DFT results

crystal	symmetry	case	theory	remark	result
native copper oxide, modeled as Cu$_2$O(100) with 5.6 bridging OH groups per nm², versus amorphous HfO$_2$ with 6.7 OH groups per nm²	-	initial uptake of tetrakis(tert-butoxo)hafnium with no inhibitor, precursor at 10 Pa	transition-state theory on optB88-vdW//r2SCAN+rVV10 (no better than guessing on published processes)	r2SCAN+rVV10 missed its lab check on sticking probabilities; first steps on ideal surfaces, not a film's selectivity; one patch of a glass that a learned potential made; this approach missed its lab check on selectivity	decades of uptake selectivity, oxidised Cu over HfO$_2$, at 150 °C 0.0; decades of uptake selectivity, oxidised Cu over HfO$_2$, at 250 °C -0.1; decades of uptake selectivity, oxidised Cu over HfO$_2$, at 350 °C -0.9
4H-SiC	P6$_3$mc, no. 186	pair made of an O substitutional on C and a Si-site vacancy (OC–VSi), 4H polytype, charge +1, spin 3/2, on the hexagonal site of C and the quasi-cubic site of Si, about Cs symmetry	HSE06 hybrid DFT	such values missed their lab check; a state with opposed spins is lower; not HSE06's ground state; not corrected for spin contamination; values under 150 MHz may be the supercell's	D$_{SS}$ 1376 MHz; magnitude of the spin-spin contribution to the fine-structure parameter E 3 MHz
Si(100)-(2×1), with one NH2 and one H on each dimer, and every NH2 on the same side of the row	-	surface N atom (bonded to 2 H and Si, and to Mg of the adsorbate; level with the adsorbate-free surface's top heavy atom; one of 2 alike) beside intact adsorbed MgCp2, coverage 0.85 per nm²	r2SCAN on r2SCAN+rVV10 geometries	partly dissociated, with a bond stretched by over 18%	Bader atomic charge q(N) in the electronic ground state -1.70 e; q$_{Bader}$(N) with the core hole (hole charge included) -1.48 e
gas-phase dissociation MoOCl(NMe2) → MoOCl + NMe2	-	-	CCSD(T)//ωB97X-D3(BJ)	not checked against measurements; some of this molecule's thresholds have a large triples correction; a ground state's spin is unsure	D_0 3.40 eV
fluorinated bixbyite In$_2$O$_3$(111) with 3.4 F/nm²	-	reaction In* + 3 F* + 3 HNMe2(g) → In vacancy + In(NMe2)3(g) + 3 HF(g) at a top In atom (originally bonded to 3 O and 3 F), 1.78 nm² cell	r2SCAN+rVV10	this method missed its lab check on which materials etch	overall energy of reaction per atom etched 8.45 eV
ScNi2Si2	I4/mmm	averaged over orientations, single crystal with fully diffuse surfaces	PBEsol + a Boltzmann size-effect model	not checked against measurements; its bulk resistivity comes from a calculation that missed its lab check	line resistivity at 295 K (5 nm CD, aspect ratio 1) 36.1 μΩ-cm; line resistivity at 295 K (10 nm CD, aspect ratio 1) 26.2 μΩ-cm; line resistivity at 295 K (20 nm CD, aspect ratio 1) 21.2 μΩ-cm; line resistivity at 295 K (50 nm CD, aspect ratio 1) 18.4 μΩ-cm
Sr$_2$Pd intermetallic	Pnma, no. 62	r2SCAN structure, axes b < a < c	r2SCAN meta-GGA	-	mean Fermi velocity v$_F$ 4.09 ×10⁵ m/s
interstitial O in amorphous InGaZnO4 (cooled at 270 K/ps)	-	at a site where it rests at charge 0 as a peroxide ion, with O bonded to Zn at 2.02 Å, Ga at 2.06 Å, and O bonded to Ga at 1.98 Å, Zn at 2.03 Å	DD-PBE0	a learned potential made the glass; not checked against measurements, and a related check on crystals missed; a single hole may be bound too weakly; one site in one model; includes a lasting rearrangement of the glass	(0/-) CTL below the CBM 1.53 eV; (-/2-) CTL below the CBM 1.76 eV; (0/-) CTL above the VBM 2.09 eV; (-/2-) CTL above the VBM 1.85 eV